Calculated properties

| formula | symmetry | system | theory | result | experiment |
|---|---|---|---|---|---|
| GeSbTe | Pnna | - | r²SCAN+D3(BJ) | length of lattice vector a 5.556 Å; lattice constant b 11.08 Å; cell length c 12.66 Å; theoretical density 5.486 g/cm³; average nearest-neighbour interatomic distance 2.610 Å; average interlayer distance d 6.332 Å | - |
| Zr₃GeSi | C2/m | Sb_{Si}, 1 out of 6 | DFT-r2SCAN | length of lattice vector a 10.18 Å; lattice constant b 10.18 Å; cell length c 3.754 Å; mean dopant–neighbour distance over the 9 closest atoms 2.876 Å; relative change in volume per atom 1.801 % | - |
| MnAlGe | I4mm | - | DFT-r2SCAN | length of lattice vector a 3.094 Å; cell length c 7.992 Å; theoretical density 6.708 g/cm³; average nearest-neighbour interatomic distance 2.515 Å; mean separation ⟨d⟩ between germanium and its 14 closest neighbors 2.730 Å | MnAlGe (tetragonal, P4/nmm): density 5.65 g/cm³ |
| CoNiCuAl3 | P4mm | - | DFT-r2SCAN | length of lattice vector a 2.875 Å; cell length c 8.707 Å | - |
| ordered Hg₀.₅Zn₀.₅Te | P2 | Cd_{Zn} (site 2 of 2), 1 out of 6 | DFT-r2SCAN | length of lattice vector a 6.394 Å; lattice constant b 6.378 Å; cell length c 10.04 Å; mean dopant–neighbour distance over the 4 closest atoms 2.815 Å; relative change in volume per atom 1.827 % | - |
| zinc-blende CdS | - | Gd_{Cd}, 1 out of 16 | DFT-PBEsol | length of lattice vector a 5.866 Å; mean dopant–neighbour distance over the 4 closest atoms 2.644 Å; relative change in volume per atom 2.173 % | - |
| YRuSi | P4/nmm | - | DFT-r2SCAN | length of lattice vector a 4.206 Å; cell length c 6.505 Å; theoretical density 6.293 g/cm³; average nearest-neighbour interatomic distance 2.603 Å; shortest nearest-neighbor distance 2.428 Å | - |
| CuSbF₆ | Fm-3m | P_{Sb}, 1 out of 4 | DFT-r2SCAN | length of lattice vector a 7.982 Å; mean dopant–neighbour distance over the 6 closest atoms 1.619 Å; relative change in volume per atom -3.105 % | - |